HSE06 gives Mo3Ti2 (R-3m) a density of states within about 0.2 eV of the Fermi energy of 0.798 states/eV per atom.